First-principles data

| formula | space group | case | method | phonon-limited resistivity at 300 K along the most conductive direction (r2SCAN, with any spin-orbit correction) [micro-ohm cm] | resistivity anisotropy ρ_max/ρ_min (r2SCAN, with any spin-orbit correction) | electrical resistivity due to phonon scattering at 77 K in the Ziman approximation, using r2SCAN with any correction for spin-orbit interaction [micro-ohm cm] | phonon-limited TCR at 300 K (r2SCAN, including any SOC correction) [% per K] | r2SCAN Drude scattering time τ of electrons at 300 K, including any SOC correction [fs] | plasma energy ħω_p (r2SCAN) [eV] |
|---|---|---|---|---|---|---|---|---|---|
| lanthanum palladium gallium germanide La2Pd4GaGe3 | P4mm, no. 99 | spin-orbit: if heavy | r2SCAN | 52.25 | 1.46 | 14.39 | 0.343 | 4.0 | 4.29 |